Computed values

Compound  Space group  System  Theory  Electron work function [eV]  lab value
open-framework Si (Si24)  Cmcm  (011) surface, ending in Si over Si and Si  r²SCAN  4.84  Si (cubic, Fd-3m): work function = 4.6 eV (300 K)
TiZr3N (010) surface  C2/m  Zr termination above Zr  r²SCAN  3.98  -
AlY (010) surface  Cmcm  Y termination above Al  r²SCAN  3.07  -
SrIrPdGaSn  P4/nmm  (101) surface, ending in half a plane of Sr over PdGa  r²SCAN  2.88  -
rock salt protactinium mononitride (111) surface  -  N termination above Pa  r²SCAN  4.44  -
Ni2UB2C (001) surface  I4/mmm  B termination above 2 Ni  r²SCAN  5.64  -
Rh3LuB (110) surface  Pm-3m  a half layer of Rh termination above LuRhB  r²SCAN  4.15  -
InNb4Ti (010) surface  Cmmm  Nb termination above Nb and Nb  r²SCAN  4.50  -
Al6NiCa (100) surface  P4/mmm  CaNiAl2 termination above 4 Al  r²SCAN  3.63  -
Sc4As3Te (10-11) surface  P63/mmc  Te termination above Sc, Sc, Sc, As, As, ScAs, Sc, Te, As and Sc  r²SCAN  3.57  -
fcc lanthanum metal (110) surface  -  a half layer of La termination above La  r²SCAN  2.93  La (P63/mmc): work function = 3.4 eV (polycrystal, preferred literature value)
La6Ni6P17  I-43m  (100) surface, ending in 2 P over La4Ni4P  r²SCAN  3.77  -
Ba2PdO3  Immm  (110) surface, ending in Ba2PdO2 over O  r²SCAN  2.85  -
RhFeTi2Sb2 (10-11) surface  R3m  a half layer of Rh termination above Sb  r²SCAN  4.34  -
Zn6Gd2Ge3 (11-21) surface  P-62m  a half layer of Zn termination above Ge  r²SCAN  4.53  -
α-molybdenum diboride (0001) surface  P6/mmm  a half layer of Mo termination above 2 B  r²SCAN  3.68  -